DFT results

Crystal  Case  Method  Remark  Segregation energy from its most stable form, which pushes one Ni off its site into an interstice, in bulk NiSi (negative if bound) (most stable site) [eV]
O_i at the (111) twin boundary in MnP-type NiSi  solute concentration at the boundary of 1 atom/1.14 nm²  DFT-PBEsol  not checked against measurements  -1.68